Computed values

Formula, Space group, Theory, Remark, Conduction-band effective mass [m_e]
HgNaCsSe2, "I-4m2, tetragonal", PBEsol, -, 0.12
CaCs2TeS, "Ima2, orthorhombic", HSE12, -, 0.32
InAgMg2Se4, "Cm, monoclinic", r2SCAN, -, 0.15
Zn2SrCs2Se4, "C2/m, monoclinic", r2SCAN, -, 0.26
PtBr3I, "C2/m, monoclinic", r²SCAN+D3(BJ), -, 0.44
InYOSe2, "P4/nmm, tetragonal", PBEsol, -, 0.16
PbIrZrLi, "F-43m, cubic", TM, -, 5.06
NbRb2SeI2Br3, "Fmm2, orthorhombic", HISS, doubtful, 1.31
GaPbCsCl6, "P312, trigonal", PBEsol, -, 1.27
Cs4BeSb2, R-3m, HSE06, -, 0.30
Al3InBP5, "R3m, rhombohedral", PBEsol, doubtful: the gap is so narrow that the bands may be inverted, 0.19
Sr4SbCl5, "Immm, orthorhombic", PBEsol, doubtful, 0.38
LiKB2O4, "I-4, tetragonal", SOGGA, -, 0.67
TaLaCa2O6, "C2/m, monoclinic", r²SCAN+D3(BJ)-ATM, -, 0.81
ZrLi2GeN2O2, "Pmm2, orthorhombic", TASK, -, 0.38
ZnCu2SiO4, "C2/m, monoclinic", BEEF-vdW, -, 0.49